First-principles data

According to RPBE//rev-vdW-DF2, AlH3 on Al/Ru-terminated RuAl(110) (remark: the same calculation in rev-vdW-DF2 missed its lab check on binding energies) has a harmonic-oscillator adsorption free energy at 10 Pa, 200 °C of -2.22 eV, a harmonic-oscillator adsorption free energy at 10 Pa, 300 °C of -1.99 eV and a harmonic-oscillator adsorption free energy at 10 Pa, 400 °C of -1.76 eV.

At the optB88-vdW//rev-vdW-DF2 level, atomic F adsorbed on Al/Cu-terminated η2-CuAl(001) (axes b < c < a) (remark: the same calculation in rev-vdW-DF2 missed its lab check on binding energies) shows a harmonic-oscillator adsorption free energy at 10 Pa, 200 °C of -4.86 eV, a harmonic-oscillator adsorption free energy at 10 Pa, 300 °C of -4.66 eV and a harmonic-oscillator adsorption free energy at 10 Pa, 400 °C of -4.45 eV.

According to RPBE//rev-vdW-DF2, CH3CHNCH3 adspecies on the Al termination of NiAl(100) (remark: the same calculation in rev-vdW-DF2 missed its lab check on binding energies) has a harmonic-oscillator adsorption free energy at 10 Pa, 200 °C of -0.01 eV, a harmonic-oscillator adsorption free energy at 10 Pa, 300 °C of 0.27 eV and a harmonic-oscillator adsorption free energy at 10 Pa, 400 °C of 0.56 eV.

At the optB88-vdW//rev-vdW-DF2 level, CH3CCH adsorbed on Al-terminated Ni2Al3(10-11) (remark: the same calculation in rev-vdW-DF2 missed its lab check on binding energies) shows a harmonic-oscillator adsorption free energy at 10 Pa, 200 °C of -1.40 eV, a harmonic-oscillator adsorption free energy at 10 Pa, 300 °C of -1.13 eV and a harmonic-oscillator adsorption free energy at 10 Pa, 400 °C of -0.86 eV.

According to optB88-vdW//rev-vdW-DF2, CH2CCHNH2 on the (101) face of Al/Cu-terminated θ-CuAl2 (remark: the same calculation in rev-vdW-DF2 missed its lab check on binding energies) has a harmonic-oscillator adsorption free energy at 10 Pa, 200 °C of -0.71 eV, a harmonic-oscillator adsorption free energy at 10 Pa, 300 °C of -0.41 eV and a harmonic-oscillator adsorption free energy at 10 Pa, 400 °C of -0.11 eV.

According to rev-vdW-DF2, adsorbed NH3 on the Al-terminated ZrAl3(110) slab in the D0₂₃ structure (remark: this method missed its lab check on binding energies) has a harmonic-oscillator adsorption free energy at 10 Pa, 200 °C of 0.17 eV, a harmonic-oscillator adsorption free energy at 10 Pa, 300 °C of 0.38 eV and a harmonic-oscillator adsorption free energy at 10 Pa, 400 °C of 0.58 eV.

At the rev-vdW-DF2 level, Rh(100) with adsorbed cyclo-C(CH2CH3)CH2CH2CH2CH (remark: this method missed its lab check on binding energies) shows a harmonic-oscillator adsorption free energy at 10 Pa, 200 °C of -0.35 eV, a harmonic-oscillator adsorption free energy at 10 Pa, 300 °C of -0.06 eV and a harmonic-oscillator adsorption free energy at 10 Pa, 400 °C of 0.22 eV.

According to r²SCAN+rVV10//rev-vdW-DF2, C2H2(ads) on Ir(100) (remark: the same calculation in rev-vdW-DF2 missed its lab check on binding energies) has a harmonic-oscillator adsorption free energy at 10 Pa, 200 °C of -2.76 eV, a harmonic-oscillator adsorption free energy at 10 Pa, 300 °C of -2.50 eV and a harmonic-oscillator adsorption free energy at 10 Pa, 400 °C of -2.24 eV.